{"compound": "HfRe2S3Se3", "system": "sheet", "method": "SCAN", "remark": "doubtful: it includes the strain energy of another functional's geometry", "energy of mixing from HfSSe and ReSSe as such sheets [meV/atom]": -236.4}
{"compound": "Hf2ReS3Se3", "system": "sheet", "method": "DFT (PBE)", "remark": "doubtful: the cell and its end members may not have kept one structure", "energy of mixing from HfSSe and ReSSe as such sheets [meV/atom]": -43.85}